First-principles data

With r2SCAN+D3(BJ), we obtain for CsTeSe₃(001) in P2₁/c (19.6 Å thin film) an electron affinity of 3.06 eV. With r2SCAN, we obtain for Hf_Ti in Ti₃Ni₄ in R-3 (1 in every 12 substituted) a lattice constant a of 11.22 Å, a lattice constant c of 5.016 Å, a mean distance from the doped site to its 10 nearest neighbours of 2.694 Å and a change in volume per atom of 1.409 %. With PBEsol, we obtain for a neutral Ga-on-As antisite (site 3 of 4) in Ga5AlN2As4 in P3m1 (48-atom cell, from the pure elements) (remark: doubtful) a formation energy of 1.12 eV. With HSEsol, we obtain for L21 Zr₂TiAl(110) (9.5 Å thin film) (remark: doubtful) a work function of 3.97 eV. Calculations on Al substituting for Pt in L12 CrPt3 in Pm-3m (1 in 24) with PBEsol yield a lattice constant a of 3.861 Å, a mean distance from the doped site to its 12 nearest neighbours of 2.707 Å and a change in volume per atom of -0.074 %. With r2SCAN+SOC, we obtain for Cu3Au-type Pt₃In(311) (4.8 Å thin film) a density of states within about 0.2 eV of the Fermi level of 0.963 states/eV per atom. Calculations on S_Te in SbTeBr in P3m1 (1 in every 9 substituted) with HSE06+D3(BJ) yield a theoretical widest gap near the Fermi level of 1.309 eV and a theoretical gap between filled and empty levels of 1.309 eV. With HSE06, we obtain for neutral Nᵢ in NbTi₅Si₆ in Immm (24-atom cell, chemical potentials of the pure elements) (remark: doubtful: it includes the strain energy of another functional's geometry) a formation energy of -0.07 eV. With r2SCAN+rVV10, we obtain for Zr_Ti in TiNb₂Ru₃ in P4/mmm (1 in every 4 substituted) a density of states within about 0.4 eV of the Fermi level of 0.899 states/eV per atom. Calculations on NiAg₂Cu₄ in I4mm with MACE-MPA-0 (machine-learned potential) yield a lowest optical phonon at the zone centre (negative if imaginary) of 69.22 cm⁻¹. With HSE06, we obtain for TiMo₅Al₂ in R-3m a density of states within about 0.4 eV of the Fermi level of 0.868 states/eV per atom. With r2SCAN+rVV10, we obtain for a neutral N vacancy (next to 1 Ge, 2 Y and 1 Zn) in YZnGeN3 in Cc (36-atom cell) a net spin moment of the cell of 1 μB and a largest spin moment on one atom of 0.075 μB. Calculations on YGa₃(10-11) in R-3m (10.4 Å thin film) with WC yield a theoretical band gap of 0.00 eV. With r2SCAN, we obtain for a (110) surface slab of Ta₅Nb₄Pt (parent-cubic {110} orientation, thickness of about 9 Å, with replacement of the outermost niobium by vanadium) a work function of 4.58 eV. With GAM, we obtain for Zr₂N₂O(101) in I4/mmm (11.3 Å thin film) a theoretical smallest direct gap of 2.403 eV. Calculations on Si_Ga in IrGa₄Al in I4/mcm (1 in every 16 substituted) with SevenNet-l3i5 (machine-learned potential) yield a substitution energy of 0.26 eV. Calculations on Be₁₂Au in I4/mmm with r2SCAN yield a lattice constant a of 7.321 Å and a lattice constant c of 4.261 Å. Calculations on OsTe₂(100) in Pnnm (5.3 Å thin film) with PBEsol yield a surface energy of 1.82 J/m2. With LDA, we obtain for Mg₂PdSn₂(101) in I4₁/amd (9.1 Å thin film) a work function of 4.03 eV. Calculations on Cr_Bi in trirutile MgBi₂O₆ (1 in every 8 substituted) with r2SCAN (remark: doubtful) yield a largest spin moment on one atom of 0.897 μB. With HSE06+D3(BJ), we obtain for V₂Pt₂SSe₇ in Pm a largest spin moment on one atom of 1.324 μB. With OFR2, we obtain for neutral Teᵢ in ordered Cd₀.₂Zn₀.₈Te in I-4 (30-atom cell, chemical potentials of the pure elements) (remark: doubtful: it includes the strain energy of another functional's geometry) a formation energy of 2.07 eV. With PBEsol, we obtain for K₂NaRhF₆(110) in Fm-3m (5.9 Å thin film) an ionization energy of 4.78 eV. Calculations on Cl_O in RbAgO₂ in Cmcm (1 in every 16 substituted) with r2SCAN yield a net spin moment of the cell of 1 μB and a largest spin moment on one atom of 0.363 μB.